Calculated properties

InGaZnO4 (amorphous, low density, 5.24 g/cm³), In atom (bonded to 5 O at 2.06 to 2.26 Å), defect-free quenched configuration #2; HSE06 on r2SCAN geometries (remark: such values missed their lab check, which had only other elements; a learned potential made the glass); C_Q (e²qQ/h) of ¹¹⁵In: 236 MHz